AuBS2 (#15) was studied in r²SCAN+rVV10, where its hole DOS mass mdh equals 1.2 m₀, its valence band effective density of states Nv at 300 K equals 3.3e+19 cm^-3 and its energy spacing of the two uppermost valence bands equals 0.95 eV.